crystal	space group	system	functional	remark	result
HfO<sub>2</sub>	Pca2<sub>1</sub>, no. 29	H<sub>i</sub>-Mg<sub>Hf</sub>, q = 0, S = 1/2, approximately C1 symmetry	r²SCAN on HSE06 geometries	this charge is never the stable one; the electron may be partly the host's own	integrated spin density summed over all H sites 0.00 electrons; integrated spin density summed over all Hf sites -0.03 electrons; integrated spin density summed over all Mg sites -0.01 electrons; integrated spin density summed over all O sites 1.03 electrons
amorphous indium zinc oxide with an atomic In:Zn ratio of 1:2	-	O atom (of a hydroxyl; neighbours Zn at 1.99 Å (which has 4 O), Zn at 2.00 Å (4 O), Zn at 2.15 Å (4 O); H at 0.987 Å; 0.99 Å from the defect) at interstitial H (charge +1; as a hydroxyl; nearest metals Zn at 2.3 Å, Zn at 2.5 Å, Zn at 2.5 Å, In at 2.6 Å and Zn at 2.7 Å)	LAK on r²SCAN geometries	such values missed their lab check; a learned potential made the glass; the sign means little, as η is near 1	¹⁷O quadrupole coupling constant (C_Q) -4.75 MHz; EFG asymmetry parameter η 0.89
β-Si<sub>3</sub>N<sub>4</sub>(0001) with NH<sub>2</sub> at 6.0 × 10¹⁴ cm⁻² and NH at 6.0 × 10¹⁴ cm⁻²	-	reaction N-SiH(NMe2)2* + N → N-Si(NMe2)2* + NH (hydrogen abstraction by a radical; following N-H* + SiH(NMe2)3 → N-SiH(NMe2)2* + HNMe2; the grafted Si is bonded to one NH of the surface), 1.50 nm² supercell	transition-state theory on rev-vdW-DF2//r²SCAN+rVV10	not checked against measurements; the products lie above the transition state	log10 of the gas-surface reaction rate per available site (s⁻¹) at a reactant partial pressure of 1 Torr and 100 °C 4.2; log10 of the gas-surface reaction rate per available site (s⁻¹) at a reactant partial pressure of 1 Torr and 200 °C 4.4; log10 of the gas-surface reaction rate per available site (s⁻¹) at a reactant partial pressure of 1 Torr and 300 °C 4.5; log10 of the gas-surface reaction rate per available site (s⁻¹) at a reactant partial pressure of 1 Torr and 400 °C 4.6; log10 surface reaction rate constant (s⁻¹, from the adsorbed state, 100 °C) 9.7; log10 surface reaction rate constant (s⁻¹, from the adsorbed state, 200 °C) 10.3
amorphous multicomponent oxide with In, Ga and Zn cations in a mole ratio of 1:2:1	-	O atom (bonded to 2 In, 1 Ga and 1 Zn at 2.01 to 2.23 Å), sample 7, generated by quenching, no defect introduced	DFT-r2SCAN	such values missed their lab check; a learned potential made the glass	¹⁷O quadrupole coupling constant (C_Q) -2.05 MHz; EFG asymmetry parameter η 0.83
bulk AlSb (F-43m) in which C substitutes for 6.25% of the Sb (N_C = 1.1×10²¹ cm⁻³)	-	ordered neutral dopants, r2SCAN+rVV10 lattice parameters of the pristine host, spin-orbit coupling neglected	HSE06 on r²SCAN geometries	this method missed its lab check	calculated band gap change of the undoped host at the same hole concentration in a jellium background 0.010 eV; m*<sub>h</sub>,opt of the undoped host at matched carrier density with jellium compensation 0.437 m0; bare plasma frequency ω<sub>p</sub> of the pristine host at equal hole density in a uniform neutralising background 1.84 eV
Ga<sub>2</sub>O<sub>3</sub> in the amorphous phase	-	Ga atom (bonded to 4 O; to 5 O without the defect; 1.84 Å from the defect) at an O vacancy (charge 0; the missing O was bonded to 3 Ga; nearest metals Ga at 1.6 Å, Ga at 1.8 Å, Ga at 2.1 Å, Ga at 3.1 Å and Ga at 3.3 Å)	LAK on r²SCAN geometries	such values missed their lab check; a learned potential made the glass	⁷¹Ga C_Q -4.9 MHz
sinoite (Si<sub>2</sub>N<sub>2</sub>O)	-	Mn<sub>Si</sub> defect, charge -1, spin 2, about C1 symmetry, nucleus: Si with 1 O at 1.64 Å and 3 N at 1.68 to 1.74 Å, 3.0 Å from the atom with the most spin	DD-PBE0 on HSE06 geometries	-	spin density integrated over the atom's Voronoi cell 0.009 electrons
amorphous multicomponent oxide with In, Ga and Zn cations in a mole ratio of 1:1:4	-	In atom (bonded to 5 O; 3.03 Å from the defect) at an O vacancy holding one H (charge +1; as H on metal; the missing O was bonded to 1 In and 2 Zn; nearest metals Zn at 1.7 Å, Zn at 1.7 Å, Zn at 2.8 Å, In at 3.0 Å and In at 3.3 Å)	DFT-r2SCAN	not checked against measurements; a learned potential made the glass; includes a lasting rearrangement of the glass; without the cell's charged background, about 0.2 eV higher per unit of positive charge; with the core hole its sign may differ	ΔE<sub>B</sub>(In 1s, initial state) with respect to the pristine-film In average -0.42 eV; initial-state ΔBE(In 1s) vs. the same atom without the defect -0.61 eV
an extra Co atom in amorphous Zr2Al2O7	-	Fermi level at mid-gap	PBEsol on r²SCAN geometries	not checked against measurements; a learned potential made the glass; an electronic state is unsure	equilibrium charge state 2 e
near-surface N out-diffusion in Mo(111)	-	N coverage 5.8 atoms/nm² (3 per cell), most weakly bound atom moving from its most stable subsurface site (depth ≤ 2.15 Å) to its most stable surface site, the rest staying adsorbed	RPBE + harmonic transition-state theory on rescaled rev-vdW-DF2 geometries and vibrations	not checked against measurements	log₁₀(k/s⁻¹) at 200 °C -1.4; log₁₀(k/s⁻¹) at 300 °C 1.2; log₁₀(k/s⁻¹) at 400 °C 2.9
an α-In2Se3-type monolayer of Al2Se2Te (Se-Al-Te-Al-Se from the bottom)	-	relaxed from a polar start, fourfold metal below and sixfold above	HSE06 on r²SCAN+rVV10 geometries	not checked against measurements; another form is lower than the polar one	valence-band maximum (VBM) at Γ vs. vacuum above the slab -5.928 eV; energy of the conduction band bottom at M with the top-side vacuum level set to zero -4.840 eV
gaseous V(tBu)Cl3	-	name: (tert-butyl)trichlorovanadium	B2GP-PLYP-D3(BJ)//ωB97X-D3(BJ)	not checked against measurements; spin-contaminated	vertical electron affinity 2.75 eV; EA (adiabatic, to the rearranged anion) 3.42 eV; vertical photodetachment energy of the anion in its rearranged form 3.99 eV
AlAs	-	Au<sub>i</sub> diffusion, path: the lowest for long-range travel, charge +1	DFT-r2SCAN	not checked against measurements	migration energy barrier 0.23 eV
MgO	-	Ar<sub>i</sub> diffusion, path: the lowest for long-range travel, charge 0	DFT-r2SCAN	a rival form or path lies close; not checked against measurements	activation energy for migration under hydrostatic strain, volume change -1.5% 0.510 eV; activation energy for migration under hydrostatic strain, volume change +1.5% 0.470 eV; lowest migration barrier over all orientations under -2% biaxial strain in the (001) plane 0.052 eV; E<sub>m</sub> under [110] uniaxial stress at -1% strain (most favourable orientation) 0.407 eV; E<sub>m</sub> under [110] uniaxial stress at +1% strain (most favourable orientation) 0.273 eV
Al3Sc	Pm-3m	free-standing 3.07 nm thick (111) film, 13 atomic layers, with 3.5 F atoms/nm² adsorbed in an ordered layer on the top face	RPBE on rescaled r²SCAN geometries	not checked against measurements	adsorption energy per F atom relative to ½ F<sub>2</sub> (negative = bound, no ZPE) -4.11 eV
alpha-Al2O3	R-3c	Ge on Al's site next to Si on Al's site, charge +1, spin 1/2, about C1 symmetry, nucleus: O with 3 Al at 1.85 to 1.97 Å and 1 Ge at 1.94 Å, 1.94 Å from the atom with the most spin	PBEsol on HSE06 geometries	this charge is never the stable one; the sign means little, as η is near 1	¹⁷O NQCC 2.44 MHz